crystal	case	functional	remark	charge state stable for all Fermi levels in the Si band gap [e]
O vacancy near the SiO2/Si(001) interface (model 2)	2-coordinated site (all Si) in amorphous SiO2, 0.2 Å away from interface 1	r2SCAN	one site in one model; shallow levels aren't counted	0.00